formula, space group, method, result, expt.
PdWNb2, "Cmmm, orthorhombic", r2SCAN, shear modulus G 72.0 GPa; Young's modulus of elasticity 195 GPa; Poisson's ratio ν 0.35; theoretical density 12 g/cc; incompressibility K 220 GPa; universal anisotropy index A^U 0.83, -
Sc2Se3, "R-3c, rhombohedral", r2SCAN, energy above the hull (EAH) 46 meV per atom; cohesion energy 5.05 eV/atom; theoretical density 4.47 g/cc, "Sc2Se3 (Fddd): cohesive energy = 4.91 eV per atom (heats of formation); Sc2Se3 (Sc2S3 type, orthorhombic, Fddd): density = 4.55 g/cm³ (298 K)"
Ti4GeSiN2, P-6m2, r2SCAN, bulk modulus B_0 186 GPa, -
PbCo3(P2O7)2, P21/c, r2SCAN+U, V/N 11.7 A^3/atom, -
LaCo2Al, P63/mmc, r2SCAN, La 5d electron count per atom (filled states) 2.1; occupied La 5d band centre relative to E_F -2.16 eV; La 4f electron count per atom (filled states) 0.2; occupied La 4f band centre relative to E_F -1.70 eV; Co 3d electron count per atom (filled states) 7.8; occupied Co 3d band centre relative to E_F -2.50 eV, -
Cs3Ge2BO7, C2/c, r2SCAN, energy above the hull (EAH) 0.0 meV per atom; cohesion energy 4.85 eV/atom; theoretical density 4.67 g/cc, -
PbBaK2F8, "P2/m, monoclinic", r2SCAN, effective mass of electrons at an angle of 2° to the crystallographic a axis 1.2 m_e; electron effective mass m_e* at 2° from the (001) normal 1.9 m_e; m_e*[010] 2.6 m_e, -
SnAg4Y3S8, "R-3m, rhombohedral", r2SCAN, theoretical band-gap energy (incl. SOC) 0.00 eV, -
PtTi6Sb, "Pm-3, cubic", r2SCAN, "plasma energy 2.11 eV; v_F,rms 1.97 ×10⁵ m/s; λ × ρ_0 23.9 ×10⁻¹⁶ Ω m²", -
Ag8GeS6, "Pna21, orthorhombic", r2SCAN, principal component of the electric field gradient at the germanium site 1.49 ×10²¹ V/m²; Ge quadrupolar asymmetry parameter η_Q 0.48; magnitude of the Ge quadrupole coupling constant 7.04 MHz; highest Ge NQR frequency 1.15 MHz, -
HfTeSe, P21/m, HSE06, theoretical E_gap 0.31 eV, -
CsRbFeI4, P-1, r2SCAN+U+rVV10, shortest Fe–I bond length 2.64 Å; shortest Rb–I bond length 3.67 Å; shortest Cs–I bond length 3.81 Å, -
Al6Pt3Ca, "P21/m, monoclinic", r2SCAN, N(E_F) 0.28 per eV per atom, -
FeCs2Te2, "Ibam, orthorhombic", r2SCAN+rVV10, electron effective mass along c 3.6 m_e, -
RhMgNa2F8, "Cmmm, orthorhombic", r2SCAN, electron effective mass along [100] 36 m_e; m_e*[010] 43 m_e, -
Ta2Y2GeSi, "P4mm, tetragonal", r2SCAN, tantalum site moment 0.04 Bohr magnetons, -